{"formula": "rutile tin dioxide", "case": "N(O)–N(O) center, charge -1, spin 1/2, about Cs symmetry, nucleus: Sn with 1 N at 2.01 Å and 5 O at 2.09 to 2.10 Å, 3.57 Å from the atom with the most spin", "xc": "r²SCAN on HSE06 geometries", "remark": "the isotropic part lacks core polarization", "a_iso(¹¹⁹Sn) [MHz]": 45.5, "anisotropic ¹¹⁹Sn hyperfine coupling constant b (A∥ = a + 2b) [MHz]": 1.11}